Computed values

interstitial hydrogen near the interface between amorphous Al$_{2}$O$_{3}$ and the underlying amorphous InGa$_{3}$Zn$_{2}$O$_{8}$, 1.9 Å into the amorphous Al2O3 from interface 1, bonded to 1 O at charge +1, bonded to 1 Ga at charge -1 by HISS (remark: one site in one model; shallow levels aren't counted) → stable charge q between the valence and conduction band edges of a-InGa$_{3}$Zn$_{2}$O$_{8}$ 1 e